With r2SCAN, we obtain for InIr₂Nb₂ (space group #127) a mean interband ε2 from 800 to 2500 nm of 32.